Simulation summary

crystal & symmetry & system & method & ionization energy [eV] \\
\hline
rhombohedral ordered Hg0.5Zn0.5Se0.5Te0.5 & R3m, #160 & (11-20) surface plane, 4.4 Å film & DFT (PBE) & 5.48 \\